Calculated properties

GGA-PBEsol run on Cu1 O4 Sn3, free-standing 2D crystal (remark: doubtful: the cell and its end members may not have kept one structure) finished: mixing enthalpy ΔH_mix with respect to SnO and CuO in the same 2D structure = 13.54 meV/atom